- Tl2SiSe3 (space group #2): AMSET without the carriers' screening of phonons (r²SCAN's bands fitted to HSE06's, with spin-orbit coupling) mobility of electrons at 900 K by AMSET 3 cm²/(V s), Seebeck coefficient with 10¹⁹ electrons per cm³ at 900 K by AMSET -506 μV/K, mobility of electrons at 900 K by AMSET along the second-best axis 3 cm²/(V s), rate at which polar phonons scatter electrons in the pure crystal at 900 K 683.8 per ps, share of polar phonons in the pure crystal's scattering of electrons at 900 K 91 %, ratio of the best axis's peak power factor with electrons at 900 K by AMSET to the worst axis's at that doping 1.8
- Re2SbO6 (space group #15): r2SCAN net magnetic moment 0.00 μB/atom
- MnFeGa(001) slab (space group #129): r2SCAN surface energy 1.52 J/m2
- BaCdSe2 (space group Pnma): HSE06 calculated band gap 2.07 eV
- FeIr8 (space group #139): r²SCAN+DMFT at 600 K with a fixed double counting resistivity's change with a tenth of the assumed scattering rate 76 %
- Fe6CoSi(111) slab (space group #123): r2SCAN surface energy 2.45 J/m2
- Ca2OS(001) slab (space group #59): r2SCAN ionization energy 4.53 eV
- Sc2SBr2 (space group #166): rev-vdW-DF2 density 4.15 g/cm³, energy above competing phases -41 meV/atom, states at Fermi level 0.39 per eV per atom
- LaCuSi (space group P63/mmc): r²SCAN+rVV10 formation energy -0.67 eV/atom
- ThNiAl (space group #189): r²SCAN, from the optical spectrum plasma energy of the free electrons 2.76 eV
- SrWN3 (space group #1): BSE on r²SCAN linear dichroism of the N K edge 5.09 Mb, depth of the N K edge's first peak under the conduction band by the Bethe-Salpeter equation 0.8 eV
- CoN (space group #216): PBEsol formation energy -0.03 eV/atom
- BaIn4Te7 (space group #7): G0W0 with spin-orbit coupling calculated band gap 1.93 eV
- kagome Fe3Sn2 (space group R-3m): r2SCAN width of the hyperbolic range of photon energy 0.00 eV, chroma C* 7, lightness L* 80, redness a* -2, yellowness b* 6, least plasma energy over polarisations 3.54 eV
- Pb2GeO4 (space group #135): r2SCAN electronic permittivity 5.30, lowest optical vibration at Γ 29 cm⁻¹, highest vibration at Γ, with the longitudinal shift 663 cm⁻¹, mean frequency of the polar vibrations 142 cm⁻¹
- Na2SiO3 (space group #36): at 0 K, r²SCAN largest clamped Pockels coefficient r 0.40 pm/V, largest clamped n³r over the permittivity along the field 0.23 pm/V, clamped n³r in the best direction 1.44 pm/V